Computed values

compound, space group, system, functional, remark, result, measured
NaMnAs, P4/nmm, +1.2% biaxial strain in the (110) plane, GGA-PBE, -, total magnetic moment per atom 0.00 μB per atom, -
TaNb3P4, C2, +1.5% biaxial strain in the (001) plane, GGA-PBEsol, -, longest Nb–X distance (X = first-shell neighbor) 2.565 Å; strain component in the direction normal to (001) -0.632 %, -
trigonal ordered In0.75Ga0.25Te0.5Se0.5, P3m1, "biaxial ε_∥ = +2.4%, (0001) plane", r2SCAN+D3(BJ), -, theoretical band gap E_g 0.34 eV, -
orthorhombic SbAl3P3As, Pmm2, -, revPBE, -, theoretical band gap E_g 0.00 eV, -
trigonal MoReS2Se2, P3m1, -, rev-vdW-DF2, -, electronic density of states near the Fermi level (within about 0.2 eV) 0.471 states/eV per atom, -
tetragonal Sr2ZrSnO6, I4/m, "biaxial ε_∥ = -0.8%, (100) plane", HSE06@PBE, -, theoretical lowest direct band-gap energy E_dir 6.142 eV, -
monoclinic Sc2Ga2SiO8, C2/m, -, GGA-PBE, doubtful, hole effective mass m_h* harmonically averaged over directions 3.986 m_0, -
tetragonal ordered Mg0.5Zn0.5O, P4/mmm, "biaxial ε_∥ = +1.5%, (001) plane", vdW-DF-cx, -, lowest zone-center optical phonon frequency (negative if imaginary) 184.0 cm^-1, -
monoclinic CuSbI4, P2/m, -, LDA, -, m_e* 0.22 m_0, -
BiSb3Se6, R3m, -, SevenNet-l3i5 (machine-learned potential), doubtful: it includes the strain energy of another functional's geometry, ΔE_f -0.27 eV per atom, -
orthorhombic HfZr2N3, Immm, "biaxial ε_∥ = -1%, (100) plane", GGA-PBEsol, -, "electronic density of states near the Fermi level (within about 0.2 eV) 0.313 states/eV per atom; energy difference ΔE with respect to the unstrained lattice 4.108 meV atom⁻¹; average in-plane normal stress (+ tensile, − compressive) -5.715 GPa", -
tetragonal TiTaCN, P4/mmm, -, MACE-MPA-0 (machine-learned potential), -, ΔE_f -1.09 eV per atom, -
trigonal ordered Ge0.375Si0.625, P3m1, [1-100]–[11-20] shear strain: +3.6%, GGA-PBE, -, energy difference ΔE with respect to the unstrained lattice 5.125 meV atom⁻¹; shear stress 2.004 GPa, -
monoclinic Pd3Cd3Bi2, Pm, -, GGA-PBEsol, -, density of states at the Fermi energy 0.444 states/eV per atom, -
LiFeMnO4, Imma, -, PBE+U, -, maximum local spin moment 4.270 μ_B, -
rocksalt magnesium oxide, -, uniaxial [111] strain of -2.4%, LDA, -, lattice constant a 4.141 Å; density ρ 3.772 g cm⁻³; ⟨d_NN⟩ 2.070 Å; shortest Mg–neighbor distance in the first coordination shell 2.070 Å; longest Mg–X distance (X = first-shell neighbor) 2.070 Å; avg. transverse strain ε_T 0.433 %, "unstrained MgO (Fm-3m): density 3.5 g/cm³ (pore-free); unstrained MgO (NaCl type, Fm-3m): a = 4.21 Å (273 K, regression of lattice parameter data, value at 0 C)"
trigonal In2SSe2, P-3m1, -, PBE+D3(BJ), doubtful: the gap is so narrow that the bands may be crossed or inverted, theoretical lowest direct band-gap energy E_dir 0.675 eV, -
orthorhombic KScTi2O6, Amm2, -, r²SCAN, -, hole effective mass m_h* harmonically averaged over directions 1.614 m_0, -
trigonal magnesium orthosilicate (Mg2SiO4), P-3m1, +2% axial strain along [0001] at fixed cross-section, rigid-ion Morse (force field), -, energy difference ΔE with respect to the unstrained lattice 4.252 meV atom⁻¹; uniaxial tensile stress (negative in compression) 6.232 GPa, -
WS2, -, "sheet, on the lattice of WSe2", rev-vdW-DF2, -, lowest zone-center optical phonon frequency (negative if imaginary) 277.5 cm^-1, -
ZnBi2Te4, -, "sheet, +1.2% biaxial strain in its plane", GLLB-SC, -, hole effective mass m_h* harmonically averaged over directions 0.475 m_0, -
hexagonal Hf3Co3Ge2Si, P-6, -, GGA-PBE, doubtful: it includes the strain energy of another functional's geometry, ΔE_f -0.65 eV per atom, -
monoclinic HfSi2N4, Cc, uniaxial [100] strain of -2.4%, GGA-PBE, -, longest Si–X distance (X = first-shell neighbor) 1.917 Å; avg. transverse strain ε_T 0.591 %, -
trigonal Hf4Al2CN, P-3m1, -, LDA, -, electronic density of states near the Fermi level (within about 0.2 eV) 0.357 states/eV per atom, -